First-principles data

Compound; Case; Theory; Remark; Result
Si0.5Ge0.5(100)-(2×1), with one H on each dimer atom; Si3H8 adsorbed, 1.22 nm² cell; rev-vdW-DF2//r2SCAN+rVV10; "not checked against measurements; one random arrangement of the alloy"; E_ads of the molecule (negative = bound) -0.45 eV
amorphous SiO2 with 4.1×10¹⁴ OH/cm²; "H2O adsorbed on a full inhibitor layer of trimethoxy(phenyl)silane (bound by SiPh(OMe)3 + H* → SiC8H11O2* + CH4O; 2.1 per nm²), slab cell with a surface area of 1.45 nm²"; transition-state theory on rev-vdW-DF2//r2SCAN+rVV10; "r2SCAN+rVV10 missed its lab check on layers' densities and losses; one patch of a glass that a learned potential made; the slab has a lower form"; "Arrhenius E_des for intact molecular desorption at 250 °C 0.57 eV; log10 of the first-order rate constant for molecular desorption in s⁻¹ at 150 °C 9.7; log10 of the first-order rate constant for molecular desorption in s⁻¹ at 250 °C 11.0; log10 of the first-order rate constant for molecular desorption in s⁻¹ at 350 °C 11.9; log10 of the first-order rate constant for molecular desorption in s⁻¹ at 450 °C 12.5"
amorphous Al2O3 with 7.2 F per nm²; "tricarbonyl(trimethylenemethane)ruthenium adsorbed on a full inhibitor layer of aniline (bound by aniline → aniline*; 0.9 per nm²), 1.11 nm² cell"; r2SCAN+rVV10; "one patch of a glass that a learned potential made; the slab has a lower form"; "nearest-neighbor distance from the molecule's O to surface Al 2.55 Å; height of the precursor Ru atom above the topmost heavy atom of the undisturbed layer 0.7 Å; net Bader charge on the adsorbed molecule 0.00 e"
clean (0001) facet of Ru; "reaction Ru(tmm)(CO)3 → Ru(tmm)(CO)2* + CO* (Ru(tmm)(CO)3 = tricarbonyl(trimethylenemethane)ruthenium) at a full inhibitor layer of butyl(dimethylamino)dimethylsilane (bound by SiMe2(nBu)(NMe2) → SiC8H20N* + ½ H2; 1.9 per nm²), slab cell with a surface area of 1.57 nm²"; rev-vdW-DF2//r2SCAN+rVV10; "not checked against measurements; the inhibitors move aside, over an unknown barrier; the top may be a constrained point on the way into the layer"; "ΔE‡ relative to the separated reactants 0.08 eV; ΔE‡ shift of the TS level by the inhibitor (inhibited − uninhibited, best site on each) 3.42 eV"
clean (111) facet of Cu; "reaction Hf(MeCp)2Me2 → C14H19Hf* + H* (by C-H scission; Hf(MeCp)2Me2 = dimethylbis(methylcyclopentadienyl)hafnium) at a full inhibitor layer of butanethiol (bound by BuSH → C4H9S* + ½ H2; 6.1 per nm²), less one molecule per cell,, 1.48 nm² supercell, gas pressure 10 Pa"; transition-state theory on r2SCAN+rVV10; "not checked against measurements; an unconfirmed saddle; with estimated vibrations"; "Arrhenius activation energy of the reaction from the adsorbed state at 250 °C 2.77 eV; log10 of the prefactor of the reaction from the adsorbed state in s⁻¹ at 250 °C 14.1; log10(k/s⁻¹) from the adsorbed state at 250 °C -12.6; log10 of the reactive sticking probability at 250 °C -25.6"
clean (100) surface of TiN; dicarbonyl(cyclopentadienyl)(ethyl)ruthenium adsorbed, slab cell with a surface area of 1.16 nm²; rev-vdW-DF2//r2SCAN+rVV10; not checked against measurements; E_ads of the molecule (negative = bound) -1.28 eV
amorphous HfO2 with 6.7×10¹⁴ OH/cm²; "reaction O-H* + Hf(NMe2)4 → O-Hf(NMe2)3* + HNMe2 (Hf(NMe2)4 = tetrakis(dimethylamido)hafnium) at a full inhibitor layer of 1-hexyne (bound by BuCCH + OH* → C6H9* + H2O; 5.0 per nm²), 1.19 nm² supercell, gas pressure 10 Pa"; transition-state theory on ωB97M-V//r2SCAN+rVV10; "not checked against measurements; from a constrained structure, not a true saddle; one patch of a glass that a learned potential made; the final products' energy is unknown; with estimated vibrations"; "log10 of net reaction events per site per second at 150 °C, disregarding competing reactions -58.0; log10 of net reaction events per site per second at 250 °C, disregarding competing reactions -47.9; log10 of net reaction events per site per second at 350 °C, disregarding competing reactions -41.1"
clean (110) facet of W; "reaction AlCl3 → AlCl2* + Cl* at a full inhibitor layer of butanethiol (bound by BuSH → C4H9S* + ½ H2; 6.1 per nm²), 1.48 nm² supercell, gas pressure 10 Pa"; transition-state theory on optB88-vdW//r2SCAN+rVV10; "not checked against measurements; from a constrained structure, not a true saddle; the inhibitors move aside, over an unknown barrier; the top may be a constrained point on the way into the layer; with estimated vibrations"; "log10 of net reaction events per site per second at 150 °C, disregarding competing reactions -30.8; log10 of net reaction events per site per second at 250 °C, disregarding competing reactions -24.7; log10 of net reaction events per site per second at 350 °C, disregarding competing reactions -20.6"
Si(100)-(2×1), with one NH2 and one H on each dimer, and every NH2 on the same side of the row; reaction N-H* + Hf(MeCp)2Me(OMe) → N-Hf(MeCp)2Me* + MeOH (Hf(MeCp)2Me(OMe) = methoxo(methyl)bis(methylcyclopentadienyl)hafnium), 1.18 nm² cell; optB88-vdW//r2SCAN+rVV10; "r2SCAN+rVV10 missed its lab check on barriers; a lower path may exist"; ΔE‡ relative to the separated reactants 0.11 eV
clean (0001) facet of Co; reaction HfCp2Cl2 → Hf(C5H5)2Cl* + Cl* (HfCp2Cl2 = dichlorobis(cyclopentadienyl)hafnium), slab cell with a surface area of 0.84 nm²; rev-vdW-DF2//r2SCAN+rVV10; not checked against measurements; reaction energy from the separated reactants to the adsorbed products, with the surface annealed -1.91 eV
clean (110) facet of Mo; "reaction C4H9S* + H2 → BuSH + H* at a full inhibitor layer of butanethiol (bound by BuSH → C4H9S* + ½ H2; 5.9 per nm²), 1.54 nm² supercell, gas pressure 10 Pa"; transition-state theory on rev-vdW-DF2//r2SCAN+rVV10; "r2SCAN+rVV10 missed its lab check on layers' densities and losses; a higher saddle may lie on the way; an upper limit"; log10 of the reactive sticking probability at 250 °C -13.7
(0001) face of beta-Si3N4 with a mixed termination of 6.0 Cl and 6.0 NH per square nanometre; tricarbonyl(trimethylenemethane)ruthenium adsorbed, slab cell with a surface area of 1.50 nm²; r2SCAN+rVV10; not checked against measurements; E_ads of the molecule (negative = bound) -0.37 eV